Computed values

According to hybrid DFT (HSE06), Ba$_4$Pt$_2$ZnCuSb$_4$ in Imm2, orthorhombic (-2% uniaxial deformation along [001]) has a calculated E$_{gap}$ of 0.00 eV. At the DFT (PBEsol) level, MgGaAlSe$_2$STe in P1, triclinic shows a one-third of the trace of the high-frequency dielectric tensor of 6.559 and a long-wavelength refractive index n$_∞$ averaged over polarisation directions of 2.561.